{"formula": "interstitial Ti in amorphous Ru80P20", "case": "relaxed from the largest voids, site-averaged", "xc": "r²SCAN", "remark": "a learned potential made the glass", "Bader charge of Ti (at rest) [e]": 1.46, "Bader volume of Ti (at rest) [Å³]": 8.9, "magnetic moment of Ti (at rest) [μB]": 0.0, "distance from Ti to its nearest atom (at rest) [Å]": 2.46}
{"formula": "beta-silicon nitride", "case": "Mn(Si) defect, charge +1, spin 1, about Cs symmetry, nucleus: Si with 4 N at 1.72 to 1.75 Å, 2.95 Å from the atom with the most spin, mean of 2 alike", "xc": "HSE", "net spin on the atom (in its Voronoi cell) [electrons]": 0.008, "net s spin on the atom (in its PAW sphere) [electrons]": 0.002, "net p spin on the atom (in its PAW sphere) [electrons]": 0.004, "net d spin on the atom (in its PAW sphere) [electrons]": 0.001}
{"formula": "alpha-gallium oxide", "sg": "R-3c", "case": "B(O) defect", "xc": "r²SCAN with HSE06 band edges", "remark": "an unsure finite-size correction; such peaks were too low in GaN", "emission peak if radiative (electron capture at charge +5) [eV]": 1.03}
{"formula": "rock salt Al0.75Sc0.25N with Mg on 2.08% of the cation sites and O on 2.08% of the anion sites", "case": "stress-free, one quasi-random Al35Sc12MgN47O cell", "xc": "HSE06 on r²SCAN+rVV10 geometries", "remark": "not checked against measurements", "highest filled level relative to the wurtzite phase's (aligned at the anions) [eV]": 1.00, "lowest empty level relative to the wurtzite phase's (aligned at the anions) [eV]": -0.62}
{"formula": "CH3C(CH3)N* dissociation to CH3C(CH2)N* + H* on the CoSi(100) surface exposing both Co and Si", "xc": "RPBE//rev-vdW-DF2", "remark": "not checked against measurements", "reaction energy (each species adsorbed separately) [eV]": 0.80}
{"formula": "amorphous InGaZnO_x (In/Ga/Zn molar ratio 1/3/6)", "case": "metal atom (of those within 4 Å) whose 1s level changes most at interstitial H (charge +1)", "xc": "HSE06 ΔSCF on r²SCAN geometries", "remark": "not checked against measurements; a learned potential made the glass; without the cell's charged background, about 0.2 eV higher per unit of positive charge; some sites aren't minima in HSE06; some sites include a lasting rearrangement of the glass", "core-level Zn 2p binding-energy shift (relative to its element's mean in the defect-free film, mean over 10 sites where that is Zn) [eV]": 0.36, "core-level Zn 2p binding-energy shift (relative to its element's mean in the defect-free film, lowest of 10 sites where that is Zn) [eV]": -0.28, "core-level Zn 2p binding-energy shift (relative to its element's mean in the defect-free film, highest of 10 sites where that is Zn) [eV]": 1.22, "core-level Zn 2p binding-energy shift (relative to its element's mean in the defect-free film, mean over the 3 sites where it's bonded to 3 O) [eV]": 0.74, "core-level Zn 2p binding-energy shift (relative to its element's mean in the defect-free film, mean over the 5 sites where it's bonded to 4 O) [eV]": 0.39}
{"formula": "Ru-for-Ta substitution in amorphous Ta4N", "case": "mean of the per-site values", "xc": "RPBE on r²SCAN geometries", "remark": "not checked against measurements; a learned potential made the glass; sites were chosen for an easy hop of the host's atom", "barrier to hop into a neighbouring Ta vacancy [eV]": 1.27}
{"formula": "a-InGaZnO4 with OH coverage of 6.9 nm⁻²", "case": "N atom (bonded to 2 C and Zr; accepting an H bond from O; one of 3 alike) of intact adsorbed Zr(NMe2)4, adsorbed at a surface density of 0.86 × 10¹⁴ per cm²", "xc": "r²SCAN ΔSCF on r²SCAN+rVV10 geometries", "remark": "not checked against measurements; one small patch, and a learned potential made the glass; the surface is metastable, as it has a lower form; at best metastable, as a reacted form is lower", "core-level N 1s binding-energy shift (relative to N bonded to 2 C and Zr in gaseous Zr(NMe2)4) [eV]": -0.19, "initial-state part of the N 1s shift (relative to N bonded to 2 C and Zr in gaseous Zr(NMe2)4) [eV]": 0.76, "final-state (screening) part of the N 1s shift (relative to N bonded to 2 C and Zr in gaseous Zr(NMe2)4) [eV]": -0.95}
{"formula": "dissociative electron ionisation of an isolated Ru(OH)3 molecule into Ru(OH)2⁺, neutral OH and 2 outgoing electrons", "xc": "B2GP-PLYP-D3(BJ)//ωB97X-D3(BJ)", "remark": "not checked against measurements; a ground state's spin is unsure", "thermochemical threshold energy at 0 K [eV]": 11.67}
{"formula": "a-GaZnO (Ga:Zn = 1:1)", "case": "O atom (bonded to 2 Ga; 2.79 Å from the defect) at an O vacancy (charge 0; the missing O was bonded to 1 Ga and 3 Zn; nearest metals Zn at 1.5 Å, Ga at 1.7 Å, Zn at 1.8 Å, Zn at 2.5 Å and Ga at 3.3 Å)", "xc": "HSE06 on r²SCAN geometries", "remark": "such values missed their lab check; a learned potential made the glass", "quadrupole coupling C_Q of ¹⁷O [MHz]": -4.94}
{"formula": "amorphous In-Ga-Zn oxide (In:Ga:Zn = 2:1:1)", "case": "In atom (bonded to 6 O; 3.38 Å from the defect) at an O vacancy holding one H (charge +1; as H on metal; the missing O was bonded to 1 In, 1 Ga and 2 Zn; nearest metals In at 1.9 Å, Zn at 2.0 Å, Zn at 2.1 Å, Ga at 2.2 Å and Ga at 3.6 Å)", "xc": "r²SCAN", "remark": "not checked against measurements; a learned potential made the glass; without the cell's charged background, about 0.2 eV higher per unit of positive charge; with the core hole its sign may differ", "initial-state In 1s binding-energy shift (relative to its element's mean in the defect-free film) [eV]": -0.61, "initial-state In 1s binding-energy shift (relative to the same atom without the defect) [eV]": 0.13}
{"formula": "gas-phase reaction Ir(allyl)(CO)2 → Ir(allyl)(CO) + CO", "xc": "ωB97M-V//PBE0-D3(BJ)", "remark": "not checked against measurements", "bond dissociation enthalpy at 298 K [kJ/mol]": 236.6, "Gibbs energy of reaction at 298 K and 1 bar [kJ/mol]": 189, "Gibbs energy of reaction at 500 K and 1 bar [kJ/mol]": 156, "Gibbs energy of reaction at 700 K and 1 bar [kJ/mol]": 124}
{"formula": "CaF2(111) surface", "case": "reaction Ca* + F* + HBr(g) → CaBr* + HF(g) at a top Ca atom (originally bonded to 7 F), cell area 1.52 nm²", "xc": "rev-vdW-DF2//r²SCAN+rVV10", "remark": "not checked against measurements", "reaction energy of the ligand's uptake [eV]": -0.15}
{"formula": "pristine GaAs(110)", "case": "C atom (in C2H5; bonded to 3 H and C) of reacted ZnEt2 (split into C2H5Zn (on As) and C2H5 (on Ga)), adsorbed at a surface density of 0.74 × 10¹⁴ per cm²", "xc": "r²SCAN ΔSCF on r²SCAN+rVV10 geometries", "remark": "not checked against measurements; other products may be lower", "core-level C 1s binding-energy shift (relative to C bonded to 3 H and C in gaseous ZnEt2) [eV]": -1.06, "initial-state part of the C 1s shift (relative to C bonded to 3 H and C in gaseous ZnEt2) [eV]": 0.45, "final-state (screening) part of the C 1s shift (relative to C bonded to 3 H and C in gaseous ZnEt2) [eV]": -1.51}
{"formula": "2H-tungsten diselenide", "case": "Ba(W) defect, μ_i = μ_i(pure element) for every species", "xc": "rev-vdW-DF2 with HSE06 band edges", "remark": "not checked against measurements", "formation energy with Fermi level in mid gap [eV]": 4.26, "most stable charge with Fermi level in mid gap [e]": -1}
{"formula": "the first transition state in the aqueous cleavage of the Si-O bond of Si(OH)F2-OSiH3 (a cluster model of SiO2) by HF2⁻", "case": "no further explicit waters, etchant at 1 mol/L, associative path; at this point: Si-F forms", "xc": "ωB97M-V/SMD//B3LYP-D4", "Si-O Wiberg bond order (bond to the leaving group)": 0.75, "intrinsic atomic orbital charge on the central Si [e]": 2.04, "intrinsic atomic orbital charge on the leaving O [e]": -1.02, "Si-F Wiberg bond order (forming bond)": 0.14}
{"formula": "amorphous SiO2 with 4.1×10¹⁴ OH/cm²", "case": "reaction O-H* + SiH3Cl → O-SiH3* + HCl, surface cell area 1.45 nm², p = 10 Pa", "xc": "transition-state theory on ωB97M-V//r²SCAN+rVV10", "remark": "not checked against measurements; one patch of a glass that a learned potential made; the reference surface relaxed to a lower form; the slab has a lower form", "Arrhenius activation energy of desorption of the gaseous product (250 °C) [eV]": 0.28, "log10 of the rate constant of desorption of the gaseous product in s⁻¹ (250 °C)": 12.5}
{"formula": "clean Si(001)-2×1", "case": "reaction GeH3C4H9(g) → GeH2C4H9* + H* (dissociative adsorption) at the two atoms of one dimer (bare Si and bare Si), 2.36 nm² cell", "xc": "r²SCAN+rVV10", "remark": "this method missed its lab check on barriers", "activation barrier (from the adsorbed state) [eV]": 0.31, "transition-state energy (relative to the separated reactants) [eV]": -0.54, "reverse barrier [eV]": 2.16}
{"formula": "4H-SiC", "sg": "P63mc", "case": "Ba on Si's site, on the 2a site with 4 C neighbours at a mean 1.88 Å, with the pure elements as reservoirs", "xc": "HSE", "remark": "not checked against measurements", "formation energy with Fermi level in mid gap [eV]": 9.27, "most stable charge with Fermi level in mid gap [e]": -1, "formation energy with Fermi level at valence band top (charge +2) [eV]": 7.79, "formation energy with Fermi level at valence band top (charge +1) [eV]": 8.32, "formation energy with Fermi level at valence band top (charge 0) [eV]": 9.40, "formation energy with Fermi level at valence band top (charge -1) [eV]": 10.84}
{"formula": "gaseous WO(NEtMe)2", "case": "name: bis(ethylmethylamido)oxotungsten", "xc": "ωB97M-V//ωB97X-D3(BJ)", "remark": "not checked against measurements", "adiabatic electron affinity [eV]": 0.33}
{"formula": "a-InGaO (In:Ga = 1:2)", "case": "O atom (of a hydroxyl; neighbours In at 2.17 Å (which has 5 O), In at 2.23 Å (6 O); H at 0.991 Å; 0.99 Å from the defect) at interstitial H (charge -1; as a hydroxyl; nearest metals In at 2.6 Å, In at 2.8 Å, Ga at 2.9 Å, Ga at 3.0 Å and Ga at 3.4 Å)", "xc": "HSE06 ΔSCF on r²SCAN geometries", "remark": "a learned potential made the glass; metals trap two of the electrons, and in HSE06 such forms are almost never as stable as charge +1; without the cell's charged background, about 0.2 eV higher per unit of positive charge", "core-level O 1s binding-energy shift (relative to its element's mean in the defect-free film) [eV]": 0.19}
{"formula": "surface step Rh(CH2CHCH2)2* + H* → Rh(CH2CHCH2)* + CH3CHCH2* on the (211) face of rhodium", "xc": "harmonic transition-state theory on rev-vdW-DF2", "remark": "this method missed its lab check on barriers; the saddle is only one stage's, and another may be higher; DFT didn't follow the whole path; an earlier saddle may be higher", "log10 of the forward rate constant in s⁻¹ (200 °C, per site at unit coverages)": 4.6, "log10 of the forward rate constant in s⁻¹ (300 °C, per site at unit coverages)": 6.2, "log10 of the forward rate constant in s⁻¹ (400 °C, per site at unit coverages)": 7.2, "log10 of the backward rate constant in s⁻¹ (300 °C, per site at unit coverages)": 5.6}
{"formula": "the gas-phase ion-pair formation e⁻ + SiCl4(PMe3) → SiCl4⁻ + PMe3⁺ + e⁻", "xc": "r²SCAN-D4//ωB97X-D3(BJ)", "remark": "not checked against measurements", "thermochemical threshold energy at 0 K [eV]": 6.90}
{"formula": "Al(iPr-amd)I adsorbed on Al-terminated θ-CuAl2(001)", "case": "iPr-amd: N,N'-diisopropylacetamidinate", "xc": "rev-vdW-DF2", "work function change on adsorption (one adsorbate per 1.83 nm²) [eV]": -0.05, "highest harmonic wavenumber of the adsorbate [cm-1]": 3059}